H-terminated Si(001)-(2×1) stepped surface whose SB step edges are not rebonded, reaction GeH4(g) + H* → GeH3* + H2(g) (exchange with a surface group; the molecule's Ge atom gives one of its own H atoms to the leaving group, and takes the surface's) at a surface Si atom at a step's edge, 4.73 nm² cell; HSE06-D3(BJ)//r2SCAN+rVV10 (remark: not checked against measurements); reactant adsorption energy (negative if bound) -0.30 eV; E_rxn (separated products vs. separated reactants) -0.27 eV; E(adsorbed products) − E(separated reactants), before desorption -0.32 eV; E_des (product) 0.05 eV
clean Si0.5Ge0.5(001)-2×1, strained to the lattice of Si (−2.0%), reaction AsH3(g) → AsH2* + H* (dissociative adsorption; AsH2 goes to the Ge atom and H to the Si atom) at the two atoms of one dimer (bare Si and bare Ge), 2.36 nm² cell; RPBE//r2SCAN+rVV10 (remark: not checked against measurements; one random arrangement of the alloy; the adsorbed state is at another site); reactant adsorption energy (negative if bound) -0.43 eV